Within optPBE-vdW, RbBaAs (#194) is found to have a hole effective mass (harmonic mean over directions) of 0.200 mₑ.

Ba₂ScTaO₆ (#123) was studied in SOGGA (remark: doubtful), where its hole effective mass (harmonic mean over directions) equals 0.711 mₑ.

Within r2SCAN, Mg₃Zn₄S₇ (#160) is found to have a hole effective mass (harmonic mean over directions) of 0.629 mₑ.

Na₂RbRhCl₆ (#146) was studied in r²SCAN+D3(BJ) (remark: doubtful), where its hole effective mass (harmonic mean over directions) equals 4.151 mₑ.

Within PBEsol, RbVOBr₃Cl (#1) (remark: doubtful) is found to have a hole effective mass (harmonic mean over directions) of 2.081 mₑ.

Within r2SCAN, Cu₂GaBTeSe₃ (#1) is found to have a hole effective mass (harmonic mean over directions) of 0.288 mₑ, a highest Γ-point phonon frequency of the simulation cell of 532.8 cm⁻¹ and a formation energy referenced to the I4̄ phases of Cu₂GaBSe₄ and Cu₂GaBTe₄ of 16.86 meV atom⁻¹.

Within r²SCAN+rVV10, BaCa₂F₆ (#71) (remark: doubtful) is found to have a hole effective mass (harmonic mean over directions) of 3.296 mₑ.

ScAl₂N₃ (#119) was studied in LDA (remark: doubtful), where its hole effective mass (harmonic mean over directions) equals 1.758 mₑ.

Sr₂AlBiO₆ (#87) was studied in r2SCAN (remark: doubtful), where its hole effective mass (harmonic mean over directions) equals 1.276 mₑ.

Within SOGGA, ordered Cd₀.₈Mg₀.₂Se₀.₂Te₀.₈ (#119) is found to have a hole effective mass (harmonic mean over directions) of 0.208 mₑ.

Within vdW-DF2, As₅P₃ (#1) is found to have a hole effective mass (harmonic mean over directions) of 0.374 mₑ and a mixing energy relative to P and As in the Cmce structure of 36.78 meV atom⁻¹.

Ag₃TaS₃Te (#160) was studied in r2SCAN, where its hole effective mass (harmonic mean over directions) equals 0.694 mₑ.

lutetium niobate (#36) was studied in r²SCAN+D3(BJ)-ATM, where its hole effective mass (harmonic mean over directions) equals 1.893 mₑ.

Within WC, KHI₂ (#166) is found to have a hole effective mass (harmonic mean over directions) of 1.103 mₑ.

RbK3S2 (P-4m2) was studied in r2SCAN, where its hole effective mass (harmonic mean over directions) equals 3.018 mₑ.

MgGeN2 (R-3m) was studied in SOGGA (remark: doubtful: the gap is so narrow that the bands may be inverted), where its hole effective mass (harmonic mean over directions) equals 0.968 mₑ.